Computed values

Q: What does HSE06 give for a (100) slab of titanium iridium germanide Ti$_2$IrGe$_2$ (space group P4/mnc, no. 128) (6.4 Å film)?
A: The work function is 3.98 eV.

Task: estimate the PBEsol result for a (110) slab of Hf-Rh-Cu-Zn compound HfRhCuZn (space group F$\bar{4}$3m, no. 216) (6.6 Å film).
Answer: work function 4.30 eV

Q: What does PBEsol give for the iron cobalt silicide FeCoSi (space group Pnma, no. 62)?
A: The net magnetic moment is 0.60 μB per atom.

Task: estimate the PBEsol result for a neutral strontium monovacancy (V$_{\mathrm{Sr}}$) in strontium magnesium platinum germanide SrMg$_2$PtGe (space group I4mm, no. 107) (25-atom cell, from the pure elements).
Answer: formation energy 3.50 eV